Within r²SCAN+rVV10//rev-vdW-DF2, Si3H8(ads) → SiH3SiHSiH3(ads) + H(ads) on Si-terminated IrSi(011), axes b < a < c, at an Si precoverage of 7.6 nm⁻² (1.57 nm² cell) (remark: the same calculation in rev-vdW-DF2 missed its lab check on clean surfaces' barriers) is found to have a reaction barrier measured from the adsorbed reactant of 0.10 eV, an activation energy of the reverse reaction from the separately adsorbed products of 1.50 eV and a TS energy vs. gas-phase reactant of -0.50 eV.
Within optB88-vdW//rev-vdW-DF2, the reaction chd* → cyclo[CH2CHCHCHCHCH]* + H* on Si/Ti-terminated Ti5Si3(0001) (chd: 1,3-cyclohexadiene) (remark: the same calculation in rev-vdW-DF2 missed its lab check; the program warned about an electronic state) is found to have a reaction barrier measured from the adsorbed reactant of 0.79 eV and a TS energy vs. gas-phase reactant of -1.64 eV.